Simulation summary

Task: estimate the r2SCAN+rVV10 result for RbCeCdS3 (space group Cmcm).
Answer: electron effective mass 21.00 m_e

Task: estimate the r²SCAN result for Co4MnCr (space group #12).
Answer: electronic density of states at the Fermi level N(EF) 0.59 per eV per atom

Task: estimate the r²SCAN result for Al3MgCa (space group #119).
Answer: mean ε2 over 800–2500 nm (interband only, no Drude term) 23

Task: estimate the r2SCAN + SOC result for KBrCl (space group #12).
Answer: band gap Eg including spin-orbit coupling (r2SCAN) 2.62 eV

Task: estimate the r2SCAN+rVV10 result for ZrRb2Te3 (space group #14).
Answer: me*[001] 0.23 m_e, me*[010] 1.6 m_e and electron effective mass m* parallel to the reciprocal axis a* 12 m_e

Task: estimate the r²SCAN result for AlSc3 (space group #221).
Answer: ⟨V_Bader⟩(Sc) 16.0 Å³ and ⟨V_Bader⟩(Al) 36.8 Å³

Q: What does r²SCAN give for La5Ge3S (space group #193)?
A: The nearest-neighbour bond length d(La–S) is 2.91 Å and the nearest-neighbour bond length d(La–Ge) is 3.17 Å.

Q: What does r²SCAN give for SnInSr2O6 (space group #14)?
A: The N(EF) including spin-orbit coupling is 0.67 per eV per atom.

Task: estimate the r²SCAN result for Np2CrLi3Se6 (space group #12).
Answer: magnitude of the spin contribution to the chromium magnetic moment in the presence of SOC 3.17 Bohr magnetons, magnitude of the spin contribution to the neptunium magnetic moment in the presence of SOC 3.53 Bohr magnetons and net spin magnetisation including spin-orbit coupling 10.76 μB per formula unit

Q: What does r2SCAN+rVV10 give for C11H16Cl2N2OPd (space group #5)?
A: The average Bader charge of N is -1.13 e, the average Bader charge of H is 0.08 e, the average Bader charge of Pd is 0.71 e, the average Bader charge of C is 0.23 e, the average Bader charge of O is -1.09 e and the average Bader charge of Cl is -0.58 e.

Q: What does r²SCAN give for the 119Sn Mössbauer effect in Sn9Y2Sr (space group #123)?
A: The average isomer shift relative to CaSnO3 or SnO2 is 2.52 mm/s.

Task: estimate the r2SCAN+rVV10 result for CuTlRbCl4 (space group #11).
Answer: V/N 28.2 A^3/atom

Q: What does r2SCAN+rVV10 give for LiCsB2Cl8 (space group #148)?
A: The ⟨V_Bader⟩(Cs) is 34.4 Å³, the ⟨V_Bader⟩(Li) is 3.9 Å³, the ⟨V_Bader⟩(B) is 2.5 Å³ and the ⟨V_Bader⟩(Cl) is 29.4 Å³.

Q: What does r²SCAN give for HfTa3Ni2 (space group Fmm2)?
A: The number of 5d electrons per hafnium atom in filled states is 3.2, the occupied Hf 5d band centre relative to EF is -2.24 eV, the number of 5d electrons per tantalum atom in filled states is 4.0, the occupied Ta 5d band centre relative to EF is -2.09 eV, the number of 3d electrons per nickel atom in filled states is 8.7 and the occupied Ni 3d band centre relative to EF is -2.76 eV.

Q: What does HSE06 give for Yb2GeSe4 (space group P21/m)?
A: The calculated lowest direct bandgap is 1.15 eV.

Q: What does r2SCAN+U give for K3Sc2MoO6 (space group C2/m)?
A: The net magnetic moment μ is 0.00 μB/atom.

Task: estimate the r²SCAN result for the 119Sn Mössbauer effect in SnCo (space group #194).
Answer: Sn isomer shift δ (vs. CaSnO3 or SnO2) 1.85 mm/s, Sn quadrupole splitting -1.30 mm/s, main component Vzz of the EFG tensor at Sn 15.6 ×10²¹ V/m² and Sn-site field-gradient asymmetry parameter 0.07

Task: estimate the r2SCAN+rVV10 result for C7H12O10SZn (space group #9).
Answer: stiffness matrix element C46 1.2 GPa

Q: What does r²SCAN give for Ga4Pt3Ca2Ge (space group #115)?
A: The real part of the dielectric function at 633 nm is -11 and the imaginary permittivity ε″ at 633 nm is 19.

Q: What does HSE06 give for Fe2YCsCl8 (space group #2)?
A: The calculated band-gap energy is 3.68 eV.

Q: What does r²SCAN give for Sn4In (space group #65)?
A: The formation energy from the elements is 0.11 eV atom⁻¹.

Task: estimate the r²SCAN result for In2AuBa2 (space group #12).
Answer: number of 5p electrons per barium atom in filled states 6.0, occupied Ba 5p band centre relative to EF -14.12 eV, number of 5d electrons per gold atom in filled states 9.7, occupied Au 5d band centre relative to EF -4.57 eV, number of 5s electrons per indium atom in filled states 1.5 and occupied In 5s band centre relative to EF -5.07 eV

Task: estimate the r2SCAN+rVV10 result for BaGe2Te4 (space group I4/m).
Answer: CIE 1976 lightness 66, CIELAB red-green coordinate a* -3, color parameter b* -3 and colour coordinate C* (CIELAB) 5

Task: estimate the r2SCAN+rVV10 result for SnPF7 (space group #1).
Answer: stiffness matrix element C11 36.4 GPa, stiffness matrix element C12 13.7 GPa, stiffness matrix element C13 7.8 GPa, stiffness matrix element C22 73.6 GPa, stiffness matrix element C23 28.3 GPa and stiffness matrix element C33 49.7 GPa